First-principles data

Compound	Symmetry	Method	Energy of mixing ΔE_mix (reference states: ZrMnRhGe and HfMnRhGe, both in space group F-43m) [meV per atom]
Rh2Mn2ZrHfGe2	P-4m2	SevenNet-l3i5 (machine-learned potential)	-1.463